DFT-r2SCAN run on Ru₂Rh₅Pt₂ (P1̄, triclinic) finished: ε″ (interband, 3 eV) = 17, ε″ (interband, 5 eV) = 4.0
DFT-r2SCAN run on Au₃In₂Bi (Cmcm, orthorhombic) finished: R(450 nm) = 73 %, R(550 nm) = 76 %, R(633 nm) = 77 %, R(650 nm) = 77 %
DFT-r2SCAN run on K₃Na(NO₃)₂ (P3̄m1, trigonal) finished: magnetic moment per atom = 0.00 μB per atom
DFT-r2SCAN run on natisite-type Li₂TiGeO₅ finished: C11 = 225 GPa, C12 = 73.9 GPa, C13 = 77.3 GPa, C33 = 100 GPa, C44 = 66.5 GPa, C66 = 65.7 GPa
DFT-r2SCAN run on Ca₆Ag₂Au (Immm, orthorhombic) finished: Ca 3d partial density of states at the Fermi level per eV per Ca atom = 0.71, Ag 4d partial density of states at the Fermi level per eV per Ag atom = 0.026, Au 5d partial density of states at the Fermi level per eV per Au atom = 0.038
r²SCAN+rVV10 run on C₂₀H₁₆F₈I₄O₄ (P1̄, triclinic) finished: cell volume per atom = 12.2 Å3/atom
r²SCAN+U run on CoAlF₆ (P1̄, triclinic) finished: E above hull = 21 meV/atom, density = 3.71 g/cc
DFT-r2SCAN run on SrCa₂Ge₆ (P6/mmm, hexagonal) finished: EFG V_zz (Sr) = 0.61 ×10²¹ V/m², electric field gradient asymmetry η at the strontium nucleus = 0.00, abs(C_Q) for Sr = 4.48 MHz, highest Sr NQR frequency = 0.746 MHz, EFG V_zz (Ca) = -0.26 ×10²¹ V/m², electric field gradient asymmetry η at the calcium nucleus = 0.00
DFT-r2SCAN run on Y3Co2Si4 (C2/m) finished: Y 4d partial density of states at the Fermi level per eV per Y atom = 0.55, Co 3d partial density of states at the Fermi level per eV per Co atom = 0.65, Si 3p partial density of states at the Fermi level per eV per Si atom = 0.19
DFT-r2SCAN run on Rh₂TiGa (I4/mmm, tetragonal) finished: g(E_F) = 0.27 per eV per atom
r²SCAN + SOC run on Li2SbAsS4 (Imma) finished: energy separation of the spin-split valence bands = 0.00 meV, k-linear spin-splitting coefficient of the valence band = 0.00 eV Å, spin-orbit-induced spin splitting in the conduction band = 0.00 meV, spin-splitting strength α in the conduction band = 0.00 eV Å
DFT-r2SCAN run on Ag₄SeF₂ (Fdd2, orthorhombic) finished: density = 7.27 g/cc
DFT-r2SCAN run on K2SnF6 (P-3m1) finished: average QTAIM charge of K = 0.91 e, average QTAIM charge of Sn = 2.81 e, average QTAIM charge of F = -0.77 e
DFT-r2SCAN run on Li2Pt3S4 (P21/c) finished: E above hull = 39 meV/atom, cohesive energy per atom = 4.39 eV per atom, density = 8.24 g/cc, ΔE_f with SOC = -0.806 eV per atom
r²SCAN+U shifted to the HSE06 gap run on ZnCoGeO₄ (Cmcm, orthorhombic) finished: a-axis refractive index at 589 nm = 1.94, refractive index n_b at 589 nm = 2.02, c-axis refractive index at 589 nm = 1.98
r²SCAN+U shifted to the HSE06 gap run on Ni₂PtF₈ (C2/m, monoclinic) finished: RI (long-wavelength limit) = 1.71, electronic dielectric constant = 2.94, index of refraction at 589 nm = 1.75, long-wavelength birefringence = 0.097, double refraction for 589 nm light = 0.109, Abbe number V_d = 31
DFT-r2SCAN run on Ti3Nb3B4 (Amm2) finished: magnetisation μ_0M = 0.052 T, P(E_F) = -10 %
DFT-r2SCAN run on Hf₃Ti₃CoTe₂ (P6̄2m, hexagonal) finished: unscreened free-carrier plasma energy ħω_p = 3.04 eV, smallest principal Drude plasma energy ħω_p = 1.36 eV, energy of the lowest-lying plasmon = 18.72 eV, plasmonic FOM (−Re ε/Im ε) at 633 nm = 0.13, solar absorptivity of the opaque material = 43 %, fraction of daylight transmitted by a 10-nm-thick film = 25 %
r²SCAN+U+rVV10 run on RbInVBr₆ (P3̄1c, trigonal) finished: effective mass of electrons in the (001) plane = 0.95 m_0, electron effective mass m_e* along the c direction = 1.4 m_0
DFT-r2SCAN run on Rh₂MnIn (P4/mmm, tetragonal) finished: Rh 4d partial density of states at the Fermi level per eV per Rh atom = 0.29, Mn 3d partial density of states at the Fermi level per eV per Mn atom = 0.22, In 5s partial density of states at the Fermi level per eV per In atom = 0.010, In 5p partial density of states at the Fermi level per eV per In atom = 0.13
DFT-r2SCAN run on Ca₂Ir₃CuSi₄ (P4̄m2, tetragonal) finished: ε″ (interband, 3 eV) = 8.7, ε″ (interband, 5 eV) = 5.4
r²SCAN+U run on Ce4ThO9 (I-4) finished: magnetisation μ_0M = 0.11 T, P(E_F) = 100 %
DFT-r2SCAN run on YAg₆Al₄ (P6̄m2, hexagonal) finished: ε″ (interband, 3 eV) = 12, ε″ (interband, 5 eV) = 4.7
r²SCAN+U+rVV10 run on KTlMoCl₆ (P3̄1c, trigonal) finished: cell volume per atom = 30.5 Å3/atom
DFT-r2SCAN run on Y₃Ni₇Cu₂ (R3̄m, rhombohedral) finished: real relative permittivity (n² − k²) at 633 nm = -7.7, imaginary permittivity ε″ at 633 nm = 20
r²SCAN+rVV10 run on Rb₃Tm₂BiS₆ (C2/m, monoclinic) finished: average QTAIM charge of Rb = 0.80 e, average QTAIM charge of Tm = 1.99 e, average QTAIM charge of Bi = 1.39 e, average QTAIM charge of S = -1.29 e
DFT-r2SCAN run on BaSrPdPt (Amm2, orthorhombic) finished: enthalpy of formation = -0.73 eV per atom
r²SCAN+rVV10 run on La3CBi (Pm-3m) finished: g(E_F) = 0.73 per eV per atom
DFT-r2SCAN run on CeCr₂Si₂C (P4/mmm, tetragonal) finished: Bader volume averaged over Ce sites = 18.4 Å^3, Bader volume averaged over Cr sites = 10.2 Å^3, Bader volume averaged over Si sites = 17.8 Å^3, Bader volume averaged over C sites = 11.0 Å^3
r²SCAN+rVV10 run on Rb₂KCd₂Cl₇ (I4/mmm, tetragonal) finished: DOS effective mass m_d* of the conduction band = 0.53 m_0, N_C (300 K) = 9.8e+18 cm⁻³, gap to the next-higher conduction band = 1.17 eV, valence-band hole effective mass = 2.0 m_0, valence band DOS mass = 10 m_0, N_v at room temperature = 8.5e+20 cm⁻³
r²SCAN+U+rVV10 run on LiTl₃Co₂Cl₈ (P3̄m1, trigonal) finished: EFG V_zz (Li) = -0.011 ×10²¹ V/m², electric field gradient asymmetry η at the lithium nucleus = 0.02, abs(C_Q) for Li = 0.011 MHz, highest Li NQR frequency = 0.005 MHz, EFG V_zz (Co) = 0.90 ×10²¹ V/m², electric field gradient asymmetry η at the cobalt nucleus = 0.02
DFT-r2SCAN run on BiGa₂AlO₆ (C2/c, monoclinic) finished: abs(C_Q) for Ga = 39.4 MHz, highest Ga NQR frequency = 20.2 MHz, EFG V_zz (Al) = 1.83 ×10²¹ V/m², electric field gradient asymmetry η at the aluminum nucleus = 0.63, abs(C_Q) for Al = 6.49 MHz, highest Al NQR frequency = 1.82 MHz